First-principles data

Sr2HoNbO6 in P21/c, #14 by HSE06 (remark: 4f levels left out) => calculated minimum direct energy gap 4.93 eV
LiBaUN3 in P21/m by r2SCAN => electron effective mass m* 6.50 mₑ
SrCmI4 in C2/c, #15 by r²SCAN+rVV10 => cell volume per atom 37 Å³/atom
Sr2Pd4Al3 in Cmce, #64 by r2SCAN => hyperbolic bandwidth 0.00 eV, mean imaginary part of the interband dielectric function from 800 to 2500 nm 43